S7Se2 in C2, no. 5 by r²SCAN+rVV10 → magnetic moment 0.0 μB/atom
KNaBiCu4O8 in Pc by r2SCAN (remark: the magnetic order is undecided) → magnetic moment 0.1 μB/atom